First-principles data

ZrAl in #123, -0.8% [001] uniaxial strain / revTPSS / V/N: 18.9 Å³ per atom
TaWN2 in #187, -0.75% (10-10) biaxial strain / PET-MAD-S 1.6 (machine-learned potential) / V/N: 10.3 Å³ per atom